First-principles data

[OFR2] Au5La [F-43m]: E_form = -0.52 eV per atom
[PBEsol] SbSc4Te3 [Pmm2]: E_form = -1.19 eV per atom
[BEEF-vdW] Nb2Ru3Sn2 [R3m]: E_form = -0.29 eV per atom
[vdW-DF-cx] Rh4NiAgAl6 [C2/m] (remark: doubtful: it includes the strain energy of another functional's geometry): E_form = -0.78 eV per atom